Calculated properties

With HSE06 with spin–orbit coupling, we obtain for p-type transport in Si₂BAs (space group No. 122) a Seebeck coefficient at 300 K and a carrier concentration of 1e+18 cm⁻³ of 440 μV K⁻¹, a Seebeck coefficient at 300 K and a carrier concentration of 1e+19 cm⁻³ of 258 μV K⁻¹, a Seebeck coefficient at 300 K and a carrier concentration of 1e+20 cm⁻³ of 119 μV K⁻¹ and a Seebeck coefficient at 300 K and a carrier concentration of 1e+21 cm⁻³ of 41 μV K⁻¹.